| compound | case | theory | remark | 0 K thermochemical threshold energy [eV] |
|---|---|---|---|---|
| dissociative ionization of gas-phase CrF5 by electron impact to give CrF4⁺ + F + 2e⁻ | - | ωB97M-V//ωB97X-D3(BJ) | not checked against measurements | 13.20 |
| dissociative electron attachment to gas-phase AsCl2(SH) producing AsCl2⁻ and SH | - | CCSD(T)//ωB97X-D3(BJ) | not checked against measurements; a ground state's spin is unsure | 0.68 |
| electron-induced cleavage of a free Ti(SiH3)Cl3 molecule into neutral TiCl3, the SiH3⁺ fragment ion and 2 outgoing electrons | - | PBE0-D3(BJ)//ωB97X-D3(BJ) | not checked against measurements | 9.84 |
| the gas-phase dissociative electron attachment e⁻ + HfMe(OMe) → HfMe + OCH3⁻ | - | B2GP-PLYP-D3(BJ)//ωB97X-D3(BJ) | not checked against measurements | 3.79 |
| gas-phase ion-pair formation e⁻ + Rh(CO)(CNMe) → Rh(CO)⁺ + CNMe⁻ (as loosely held pieces) + e⁻ | CNMe: methyl isocyanide | CCSD(T)//ωB97X-D3(BJ) | not checked against measurements | 9.87 |
| the gas-phase dissociative ionization e⁻ + RuF2(OH) → RuF(OH)⁺ + F + 2 e⁻ | - | r2SCAN-D4//ωB97X-D3(BJ) | not checked against measurements; a ground state's spin is unsure | 13.08 |
| gas-phase dissociative ionization e⁻ + Hf(NMe2)(OH) → Hf(OH) + NMe2⁺ + 2 e⁻ | - | PBE0-D3(BJ)//ωB97X-D3(BJ) | not checked against measurements; a ground state's spin is unsure; the ion is taken intact, though it has a lower isomer | 12.49 |
| dissociative electron attachment to gas-phase HOCH2CH2OH producing CH2CH2OH⁻ and OH | parent molecule: ethylene glycol | B2GP-PLYP-D3(BJ)//ωB97X-D3(BJ) | not checked against measurements | 3.39 |
| gas-phase dissociative electron attachment e⁻ + PEt → P + C2H5⁻ | - | ωB97M-V//ωB97X-D3(BJ) | not checked against measurements | 2.89 |
| the gas-phase ion-pair formation e⁻ + SbMe2(SMe) → SbMe2⁺ + SMe⁻ + e⁻ | - | r2SCAN-D4//ωB97X-D3(BJ) | not checked against measurements | 8.36 |
| dissociative ionization of gas-phase BClBr by electron impact to give BCl⁺ + Br + 2e⁻ | - | B2GP-PLYP-D3(BJ)//ωB97X-D3(BJ) | not checked against measurements | 12.50 |
| gas-phase dissociative electron attachment e⁻ + SiH(NHtBu) → Si(NHtBu)⁻ + H | - | ωB97M-V//ωB97X-D3(BJ) | not checked against measurements; a ground state's spin is unsure | 3.28 |
| gas-phase dissociative ionization e⁻ + ZrCp → Zr⁺ + Cp + 2 e⁻ | - | PBE0-D3(BJ)//ωB97X-D3(BJ) | not checked against measurements; a ground state's spin is unsure; an atom's spin-orbit lowering may be too small | 10.77 |
| gas-phase dissociative ionization e⁻ + GaHMe → GaMe + H⁺ + 2 e⁻ | - | B2GP-PLYP-D3(BJ)//ωB97X-D3(BJ) | not checked against measurements | 15.12 |
| the gas-phase dissociative electron attachment e⁻ + WO2I2 → WO2I⁻ + I | - | r2SCAN-D4//ωB97X-D3(BJ) | not checked against measurements; includes a large, rough spin-orbit shift | 0.90 |
| gas-phase dissociative ionization e⁻ + GaMe3(NH3) → GaMe2(NH3) + CH3⁺ + 2 e⁻ | - | CCSD(T)//ωB97X-D3(BJ) | not checked against measurements | 13.18 |
| gas-phase dissociative ionization e⁻ + Mo(NtBu)(NMe2)2 → Mo(NMe2)2 + NtBu⁺ (rearranged) + 2 e⁻ | - | B2GP-PLYP-D3(BJ)//ωB97X-D3(BJ) | not checked against measurements; a ground state's spin is unsure | 11.20 |
| dissociative attachment process e + CH2F → F⁻ + CH2 in the gas phase | - | ωB97M-V//ωB97X-D3(BJ) | not checked against measurements | 1.83 |
| O⁻ formation from gaseous OsO3F by electron-induced ion-pair dissociation, leaving OsO2F⁺ | - | r2SCAN-D4//ωB97X-D3(BJ) | not checked against measurements | 12.98 |
| electron-impact cracking of Mo(C2H4)(CO)2 gas to Mo(CO)2⁺ + C2H4 + 2e⁻ | - | PBE0-D3(BJ)//ωB97X-D3(BJ) | not checked against measurements | 9.06 |
| O⁻ formation from gaseous RuOI by electron-induced ion-pair dissociation, leaving RuI⁺ | - | PBE0-D3(BJ)//ωB97X-D3(BJ) | not checked against measurements; a ground state's spin is unsure | 11.02 |
| gas-phase dissociative ionization e⁻ + Sn(O)Me → SnMe⁺ + O + 2 e⁻ | - | B2GP-PLYP-D3(BJ)//ωB97X-D3(BJ) | not checked against measurements | 10.21 |
| Cl⁻ formation from gaseous IrF2Cl by electron-induced ion-pair dissociation, leaving IrF2⁺ | - | CCSD(T)//ωB97X-D3(BJ) | not checked against measurements | 9.50 |
| electron-induced cleavage of a free Mo(CO)2(PH3) molecule into neutral Mo(CO)2, the PH3⁺ fragment ion and 2 outgoing electrons | - | ωB97M-V//ωB97X-D3(BJ) | not checked against measurements; a ground state's spin is unsure | 11.61 |